rhombohedral Ru5W2 (space group R-3m, No. 166) (+2.4% (0001) biaxial strain) was studied in HSE06, where its volume equals 14.5 Å³/atom.
rhombohedral GaAu6 (space group R-3, No. 148) was studied in PET-MAD-S 1.6 (machine-learned potential), where its volume equals 17.6 Å³/atom.